Relaxed structures from a DFT study of Sc on Hf's site next to interstitial Li in HfO2 (P21/c)

They can include metastable forms, forms that only their symmetry keeps from distorting, and reference structures, such as a clean host or a free molecule. Many lattices were held, and may come from another functional. Learned potentials proposed many of the starting structures, and made any amorphous part.

A supercell with the defect (47 Hf, 1 Li, 96 O and 1 Sc atoms, charge +1, net moment 1 μB), relaxed in HSE06:
145
Lattice="-4.2489 10.3633 -5.2169 4.2489 10.3633 5.2169 11.0918 -5.1816 -5.2374" pbc="T T T"
Hf 7.744 5.395 -8.929
O 6.177 6.514 -7.957
O 6.653 3.837 -7.737
O 6.647 9.026 -7.737
O 8.503 0.849 -7.054
O 3.362 6.04 -7.028
O 8.489 6.053 -7.043
O 8.469 11.22 -7.038
Hf 5.09 4.964 -6.762
Hf 5.081 10.145 -6.764
Hf 7.305 2.363 -6.329
Hf 2.192 7.561 -6.309
Hf 7.306 7.556 -6.318
O 9.034 -1.79 -6.082
O 3.944 3.438 -6.053
O 9.023 3.45 -6.048
O 3.912 8.646 -6.036
O 9.041 8.631 -6.038
O -1.221 8.651 -6.015
O 10.84 -3.936 -5.353
O 5.74 1.244 -5.346
O 10.859 1.248 -5.349
O 5.744 6.437 -5.345
O 10.925 6.43 -5.313
O 0.619 6.463 -5.336
O 0.612 11.621 -5.332
O 5.735 11.611 -5.345
O 10.859 11.599 -5.35
O 6.232 3.92 -5.124
O 1.099 9.119 -5.104
O 6.224 9.103 -5.125
O 8.041 1.706 -4.443
O 2.934 6.93 -4.422
O 8.058 6.889 -4.435
O -2.187 12.09 -4.423
O 2.913 12.09 -4.401
O 8.049 12.083 -4.436
Hf 9.74 2.782 -4.164
Hf -0.469 13.173 -4.151
Hf 9.772 13.157 -4.15
Hf 9.756 -2.389 -4.148
Hf 4.656 2.809 -4.149
Hf -0.459 7.985 -4.142
Hf 4.653 7.997 -4.146
Hf 9.758 7.984 -4.149
Hf 4.645 13.165 -4.147
Hf 6.861 0.214 -3.694
Hf 11.981 0.215 -3.711
Hf 11.895 5.315 -3.673
Hf 1.78 5.414 -3.702
Hf 6.867 5.392 -3.71
Hf 12.016 10.542 -3.702
Hf 1.753 10.572 -3.687
Hf 6.87 10.574 -3.713
Hf 6.868 15.742 -3.694
O 8.587 -0.873 -3.444
O 3.502 4.334 -3.434
O 8.596 4.306 -3.425
O -1.633 9.492 -3.406
O 3.48 9.512 -3.411
O 8.595 9.492 -3.436
O 3.487 14.697 -3.449
O 8.6 14.674 -3.44
O 5.297 1.338 -2.728
O 10.417 1.339 -2.737
O 0.185 6.515 -2.723
O 5.311 6.524 -2.736
O 10.395 6.505 -2.708
O 0.198 11.712 -2.715
O 5.31 11.696 -2.74
O 10.441 11.68 -2.745
O 5.31 16.89 -2.727
O 5.762 -1.326 -2.498
O 5.793 3.845 -2.509
O 0.727 3.9 -2.502
O 10.904 3.851 -2.516
O 0.673 9.032 -2.49
O 5.791 9.034 -2.51
O 10.888 9.006 -2.5
O 0.671 14.22 -2.509
O 5.788 14.204 -2.542
O 2.479 0.88 -1.817
O 7.608 0.867 -1.82
O 7.599 6.042 -1.81
O 2.514 6.068 -1.81
O 12.723 6.094 -1.833
O 7.623 11.229 -1.833
O 2.507 16.43 -1.833
O 2.493 11.235 -1.743
Hf 4.234 15.351 -1.56
Hf 4.2 -0.208 -1.529
Hf 9.295 4.95 -1.527
Hf -0.859 4.972 -1.535
Hf 4.227 4.974 -1.54
Hf -0.892 10.146 -1.524
Hf 4.233 10.154 -1.527
Hf 9.325 10.151 -1.547
Hf -0.904 15.335 -1.531
Hf 1.331 2.395 -1.094
Hf 6.424 2.37 -1.09
Hf 11.547 2.364 -1.091
Hf 1.336 7.558 -1.085
Hf 6.437 7.565 -1.097
Hf 6.466 12.746 -1.12
Hf 1.334 12.79 -1.132
Hf 1.328 17.904 -1.086
Hf 11.441 7.554 -1.034
O 8.151 3.436 -0.819
O 3.052 3.466 -0.816
O 13.273 3.454 -0.844
O 3.05 8.642 -0.81
O 8.165 8.637 -0.816
O 3.055 13.855 -0.85
O 9.945 6.418 -0.1
O 4.866 6.452 -0.12
O 4.906 11.628 -0.14
O 5.457 14.363 0.023
O 0.218 3.922 0.106
O 5.351 3.933 0.1
O 10.464 3.917 0.082
O 0.22 9.09 0.117
O 5.349 9.123 0.107
O 10.455 9.095 0.115
O 0.268 14.255 0.119
O 0.241 19.457 0.113
O 2.058 6.928 0.819
O 7.163 6.922 0.793
O 12.271 6.903 0.796
O 7.175 12.105 0.794
O 2.092 17.217 0.79
O 2.142 12.111 0.88
Sc 3.998 13.265 0.927
Hf 3.787 7.994 1.068
Hf 8.864 8.001 1.096
Hf 6.007 5.407 1.508
Hf 5.983 10.614 1.521
O 2.612 4.32 1.797
O 7.698 9.511 1.799
O 2.609 9.57 1.76
O 2.576 14.507 1.855
O 4.436 6.522 2.491
O 4.39 11.753 2.524
O 4.896 9.036 2.716
Li 2.654 12.703 2.873
Hf 3.374 10.121 3.706
